DFT-HSE06 gives an iridium-on-aluminum substitution (Ir_Al) in w-aluminum nitride (charge 0, spin 1, about C3v symmetry, nucleus: N with 3 Al at 1.85 to 1.88 Å and 1 Ir at 2.07 Å, 2.07 Å from the atom with the most spin, mean of 3 alike) a ¹⁴N principal hyperfine coupling constant (smallest in magnitude) of 1.90 MHz, a ¹⁴N principal hyperfine coupling constant (middle by magnitude) of 6.94 MHz, a ¹⁴N HFC tensor principal value of greatest magnitude of 10.2 MHz and a core spin-polarisation contribution to the ¹⁴N Fermi contact term of -3.77 MHz.